Within HSE06-D3(BJ)//r2SCAN+rVV10 with a ωB97M-V cluster correction, the reaction O-H* + WF6 → O-WF5* + HF (first ligand exchange) on a-SiO2 surface with an areal OH density of 4.1 × 10¹⁴ cm⁻² (1.45 nm² surface cell) (remark: r2SCAN+rVV10 missed its lab check on barriers; one patch of a glass that a learned potential made) is found to have a largest minimum-to-saddle energy rise of 0.71 eV, an ETS relative to the separated reactants of 0.07 eV and a backward barrier, taken as the largest minimum-to-saddle rise of 0.48 eV.